First-principles data

compound & space group & case & theory & work function [eV] \\
\hline
MgAl2 & I41/amd & (103) surface, ending in MgAl2 over MgAl2, pattern: 2 of 2 that end so & DFT (r2SCAN) & 3.88 \\
KNbPdTe3 & P21/m & (10-1) surface, ending in PdTe over Te & r2SCAN+rVV10 & 4.06 \\
orthorhombic CoSe2 & Pnnm & (110) surface, ending in Se over Se & DFT (r2SCAN) & 5.34 \\
La1 Pd1 Sn1 & Pnma & (001) slab, top layer PdSn, then La & DFT (r2SCAN) & 4.12 \\
Nb3S5 & P1 & (100) surface, ending in NbS over S and NbS & DFT (r2SCAN) & 4.95 \\
La1 Sn1 & Cmcm & (110) slab, top layer La, then Sn & DFT (r2SCAN) & 2.20 \\
LaNiC2 & Amm2 & (100) surface, ending in La over NiC2 & DFT (r2SCAN) & 3.24 \\
A15 triniobium aluminide & - & (100) slab, top layer Nb2Al, then Nb & DFT (r2SCAN) & 4.16 \\
cubic Laves phase EuAl2 & - & (111) slab, top layer Al, then Eu & DFT (r2SCAN) & 3.37 \\
Ba3CaIr2O9 & C2/c & (001) surface, ending in half a plane of BaO3 over Ir, BaO3, Ca, BaO3, Ir, BaO3 and Ir & DFT (r2SCAN) & 3.94 \\
Ba2InGa4Al3 & P-4m2 & (100) surface, ending in BaGa2Al2 over BaInGa2Al & DFT (r2SCAN) & 3.50 \\
Al1 Y5 & P4/mmm & (101) slab, top layer Y, then Y and YAl & DFT (r2SCAN) & 2.98 \\